First-principles data

[DD-PBE0 on HSE06 geometries] 4H-SiC, vanadium-for-silicon substitution next to a silicon antisite on the carbon site, 4H polytype, charge +2, spin 1/2, on the hexagonal site of C and the hexagonal site of Si, about Cs symmetry, nucleus: C with 4 Si at 1.89 to 1.95 Å and 1 V at 2.14 Å, 2.14 Å from the atom with the most spin, mean of 2 alike: A_iso(¹³C) = -4.93 MHz, b(¹³C) (where A∥ = a + 2b) = 3.11 MHz, Voronoi atomic spin population ρ = 0.035 electrons
[HSE] α-Al2O3 (space group No. 167), carbon-for-oxygen substitution next to a carbon-for-oxygen substitution, charge -1, spin 1/2, about C1 symmetry, nucleus: C with 1 C at 1.59 Å and 4 Al at 1.92 to 2.13 Å, part of the defect, 1.59 Å from the atom with the most spin: A_iso(¹³C) = 2.59 MHz, b(¹³C) (where A∥ = a + 2b) = 19.3 MHz, Voronoi atomic spin population ρ = 0.176 electrons, spin-up minus spin-down s occupation in the atom's PAW sphere = 0.003 electrons, p-projected spin magnetization within the atom's PAW sphere = 0.094 electrons
[PBEsol on HSE06 geometries] C (space group Fd-3m), Mo on C's site, charge 0, spin 1, about Td symmetry, nucleus: C with 4 C at 1.53 to 1.55 Å, 4.38 Å from the atom with the most spin, mean of 12 alike: A_iso(¹³C) = 1.01 MHz, b(¹³C) (where A∥ = a + 2b) = 0.22 MHz, Voronoi atomic spin population ρ = 0.001 electrons
[r2SCAN on HSE06 geometries] monoclinic HfO2 (space group P21/c), C on O's site next to Ti on Hf's site, charge -1, spin 1/2, on the O site with 4 Hf at a mean 2.20 Å, about C1 symmetry, nucleus: C with 1 Ti at 1.98 Å and 3 Hf at 2.25 to 2.34 Å, part of the defect and with the most spin (remark: this charge is never the stable one; in a test radical the isotropic part was over 25% off the all-electron value): A_iso(¹³C) = 83.7 MHz, b(¹³C) (where A∥ = a + 2b) = 58.3 MHz
[HSE] β-Ga2O3 (space group No. 12), sulfur-for-oxygen substitution next to a carbon-for-oxygen substitution, charge +1, spin 1/2, on the O site with 3 Ga at a mean 1.91 Å and the O site with 3 Ga at a mean 1.91 Å, about C1 symmetry, nucleus: C with 1 S at 1.75 Å and 2 Ga at 1.94 to 2.02 Å, part of the defect and with the most spin (remark: this charge is never the stable one): A_iso(¹³C) = 80.6 MHz, b(¹³C) (where A∥ = a + 2b) = 60.3 MHz, Voronoi atomic spin population ρ = 0.654 electrons, spin-up minus spin-down s occupation in the atom's PAW sphere = 0.023 electrons, p-projected spin magnetization within the atom's PAW sphere = 0.334 electrons
[DD-PBE0 on HSE06 geometries] β-Si3N4, hafnium-for-silicon substitution next to a carbon-for-silicon substitution, charge -3, spin 1/2, about C1 symmetry, nucleus: C with 2 N at 1.38 to 1.42 Å and 1 Si at 1.93 Å, part of the defect and with the most spin: A_iso(¹³C) = 77.5 MHz, b(¹³C) (where A∥ = a + 2b) = 54.9 MHz, Voronoi atomic spin population ρ = 0.521 electrons